Calculated properties

transition-state theory on optB88-vdW//r2SCAN+rVV10 predicts that H2 adsorbed on Cu2O(100) with 5.6 bridging OH per nm² (a model of copper's native oxide), carrying the product of O-H* + Ru(PhEt)(Et-chd) → O-Ru(PhEt)(Et-chd·H)* (1.43 nm² cell, gas at 10 Pa) (remark: not checked against measurements) has a log10 of the equilibrium fractional coverage by the intact molecule, ignoring reactions (250 °C) of -6.8.
ωB97M-V/SMD//B3LYP-D4 predicts that hydrolytic Si–O bond scission by water alone in aqueous Si(OH)3-OHf(OH)3 (a molecular model of hafnium silicate) (3 further explicit waters, in pure water, associative path) (remark: this method missed its lab check; includes the metal's uptake of water; the metal may hold too few waters; forms with a further bridge, which can be much lower, were left out) has a Gibbs energy of the reactant complex relative to the separated reactants (25 °C) of -52.1 kJ/mol, a Gibbs energy of the first transition state relative to the separated reactants (Si-O forms and H transfer, 25 °C) of 22.8 kJ/mol, a Gibbs energy of the intermediate relative to the separated reactants (adduct, 25 °C) of -4.0 kJ/mol, a Gibbs energy of the second transition state relative to the separated reactants (Si-O breaks, 25 °C) of 7.6 kJ/mol and a Gibbs energy of the product complex relative to the separated reactants (25 °C) of -23.9 kJ/mol.
RPBE predicts that a single Co adatom on Ag(1 ML, pseudomorphic)/Ru(0001) (remark: not checked against measurements; the added element's arrangement is assumed) has a hopping diffusion barrier in the easiest direction of 0.030 eV.
DLPNO-CCSD(T)/CBS//B3LYP-D4 plus ωB97M-V/SMD solvation gives the HF-assisted hydrolysis of the Si–Si bond in the silicon cluster model Si(SiH3)(OH)2-SiH3 in aqueous solution (3 further explicit waters, etchant at 1 mol/L, direct path with no adduct) (remark: this method missed its lab check) a Gibbs energy barrier at 25 °C (largest rise from the reactants or any minimum reached first) of 112.9 kJ/mol and a log10 of the Eyring rate per bond in s⁻¹ (25 °C, 1 mol/L of etchant) of -7.0.
r2SCAN gives polar orthorhombic (Pca21) ZrO2 ((001) film at +1% biaxial strain) (remark: not checked against measurements) a mean static permittivity (at fixed strain) of 27.1, a static permittivity normal to the film (at fixed strain) of 28.6, a mean optical permittivity of 5.04, a static permittivity along the long axis a (at fixed strain) of 22.4, a static permittivity along b (at fixed strain) of 30.3 and a static permittivity along the polar axis c (at fixed strain) of 28.6.
PBEsol ΔSCF on r2SCAN+rVV10 geometries predicts that a Cl atom (in C3H7Cl2Si; bonded to Si) of reacted Si(nPr)Cl3 (split into C3H7Cl2Si (on Cu) and Cl (on Cu)) on bare Cu(111) (coverage 1.14 per nm²) (remark: its lab check passed, but had no case like this; other products may be lower) has a core-level Cl 2p3/2 binding energy (from the Fermi level, calibrated to one measured line) of 198.92 eV.
r2SCAN-D4//PBE0-D3(BJ) predicts that the gas-phase reaction GeF4 + NH3 → GeF3(NH2) + HF (remark: not checked against measurements) has a reaction enthalpy at 298 K of 24.7 kJ/mol.
r2SCAN+rVV10 gives an antipolar Pbca Hf0.5Zr0.5O2 (100) slab in vacuum (2 cation layers) (indexed on a 10.0 × 5.2 × 5.1 Å cell, Hf and Zr in alternate planes, bare) (remark: not checked against measurements; the k-mesh can miss a band edge) an ionisation energy (mean of both faces) of 7.49 eV, an electron affinity (mean of both faces) of 3.22 eV and a computed band gap (counting any surface states) of 4.27 eV.
PBE0-D3(BJ)/SMD//B3LYP-D4 predicts that wet-chemical oxidation of the Ge-H bond in Ge(OH)3-H with an aqueous H2O2 solution (3 further explicit waters, etchant at 1 mol/L, multistep oxidation) (remark: this method missed its lab check; ωB97M-V's barriers for Ge and SiGe are far above those from measured etch rates) has a Gibbs energy barrier at 25 °C (largest rise from the reactants or any minimum reached first) of 124.7 kJ/mol and a log10 of the Eyring rate per bond in s⁻¹ (25 °C, 1 mol/L of etchant) of -9.1.
RPBE ΔSCF on r2SCAN+rVV10 geometries gives a surface Ti atom (bonded to 8 Si, and to O of the adsorbate; level with the adsorbate-free surface's top heavy atom; one of 2 alike) beside intact adsorbed HCOOH on bare C54-phase TiSi2(001) (coverage 0.64 per nm²) (remark: its lab check passed, but had no case like this; the thin slab distorts; the surface is metastable, as it has a lower form; its calibration, in a metal, may not carry over) a core-level Ti 2p3/2 binding energy (from the Fermi level, calibrated to one measured line) of 453.90 eV.
HSE06-D3(BJ)//r2SCAN+rVV10 gives the reaction La(C2H5)2* + F* + Zn(C2H5)2(g) → La(C2H5)3* + ZnF(C2H5)(g) at a top La atom (originally bonded to 9 F) on LaF3(0001) (1.33 nm² cell) (remark: not checked against measurements; a state may be metastable) a reaction energy of the ligand's uptake of 2.96 eV.
RPBE at r2SCAN's lattice gives C on O's site next to Si on Hf's site in monoclinic HfO2 (P21/c) (charge +2, at a 3-fold site of O, C1 symmetry, local vibrational mode: the 2nd highest of 2) (remark: its lab check passed, but had no case like this; may lie within the host's longitudinal optical band) a harmonic wavenumber of 858 cm-1.
HSE06 on r2SCAN+rVV10 geometries predicts that rock-salt ZnO doped with 25 at.% Cd (cation basis) (stress-free, one quasi-random Zn36Cd12O48 cell) (remark: not checked against measurements) has a highest filled level relative to the wurtzite phase's (aligned at the anions) of 0.16 eV and a lowest empty level relative to the wurtzite phase's (aligned at the anions) of 0.10 eV.
PBEsol ΔSCF on r2SCAN+rVV10 geometries gives a Cl atom (in ClHHfO; bonded to Hf; accepting an H bond from O) of the adsorbed product of the step (O)2HfCl2* + H2O → (O)2HfCl(OH)* + HCl (earlier: HfCl4 binds at O-H and loses Cl as HCl, then the grafted group loses Cl as HCl to another O-H) on a-SiO2 functionalized with OH at 4.1 groups/nm² (coverage 0.69 per nm²) (remark: not checked against measurements; one small patch, and a learned potential made the glass; the surface is metastable, as it has a lower form; the product may have lower forms) a core-level Cl 2p3/2 binding-energy shift (relative to Cl bonded to Hf in gaseous HfCl4) of -1.07 eV.
transition-state theory on ωB97M(2)//PBE0-D3(BJ) gives the gas-phase reaction InH2(OEt) → InH + EtOH (remark: not checked against measurements) a log10 of the high-pressure rate constant in s⁻¹ (200 °C) of -7.5, a log10 of the high-pressure rate constant in s⁻¹ (300 °C) of -3.9 and a log10 of the high-pressure rate constant in s⁻¹ (400 °C) of -1.3.
ωB97M(2)//PBE0-D3(BJ) gives the gas-phase reaction Al(CH3)Br2 → AlBr + CH3Br (remark: not checked against measurements) a reaction enthalpy at 298 K of 275.2 kJ/mol.